| formula | space group | method | calculated smallest direct band-gap energy Eg,dir [eV] |
|---|---|---|---|
| C₁₆H₂₀BrN | No. 4 | r2SCAN+rVV10 | 3.71 |